Simulation summary

When the gas-phase abstraction Ti(CH3)2Cp2 + Cl → Ti(CH2)(CH3)Cp2 + HCl is calculated with ωB97X-D3(BJ), the Hirshfeld charge on the Ti in the first product is 0.31 e, the Cl-H distance (new bond in the second product) is 1.28 Å, the Cl-H Mayer bond order (new bond in the second product) is 0.99 and the Hirshfeld charge on the Cl in the second product is -0.13 e.
When the gas-phase abstraction Ti(CH3CH(CH3)O)4 + CH3 → Ti(CH3CH(CH3)O)3(CH3C(CH3)O) + CH4 is calculated with ωB97X-D3(BJ), the Hirshfeld charge on the Ti in the first product is 0.59 e, the C-H distance (new bond in the second product) is 1.10 Å, the C-H Mayer bond order (new bond in the second product) is 1.00 and the Hirshfeld charge on the C in the second product is -0.17 e.